Simulation summary

CoSi as a non-crystalline solid, melt-quench structure, spins initialised parallel | DFT (PBEsol) (remark: a learned potential made the glass) | shortest Co–Co nearest-neighbor distance 2.33 Å | shortest d(Co–Si) 2.13 Å | shortest Si–Si nearest-neighbor distance 2.32 Å